Computed values

Calculations on the V_Cr⁰ defect in Nb₂Cr (I4/mmm) (27-atom cell) with DFT (r2SCAN) yield a DOS within ~0.4 eV of E_F of 1.006 states/eV per atom.
With hybrid DFT (HSE06), we obtain for the V_Mo⁰ defect (site 3 of 3) in TaMo₃Se₆Te₂ (P1) (24-atom cell) a DOS within ~0.4 eV of E_F of 0.290 states/eV per atom.
Calculations on the Cd_Al defect (next to 11 Mo and 1 Nb) in NbMo₁₁Al₄ (Amm2) (1 in 8) with r2SCAN+rVV10 yield a DOS within ~0.4 eV of E_F of 0.400 states/eV per atom.
With r2SCAN+rVV10, we obtain for Ni substituting for Cu (site 2 of 3) in Y6CoCu5 (C2/m) (1 in 10) a DOS within ~0.4 eV of E_F of 0.665 states/eV per atom.
With DFT-PBEsol, we obtain for SrAgGa6 (P4/mmm) a DOS within ~0.4 eV of E_F of 0.280 states/eV per atom and a highest Gamma-point phonon wavenumber of the calculated cell of 226.8 cm^-1.
Calculations on Ta3WMo8 (Immm) with SCAN+rVV10 yield a DOS within ~0.4 eV of E_F of 0.454 states/eV per atom.
With DFT-PBEsol, we obtain for the Hf_Ti defect in TiIrGe (P6̄2c) (1 in 12) a DOS within ~0.4 eV of E_F of 0.450 states/eV per atom.
Calculations on Zr₁₀Ga₃Sb₃ (P6̄2m) with LAK yield a DOS within ~0.4 eV of E_F of 0.533 states/eV per atom.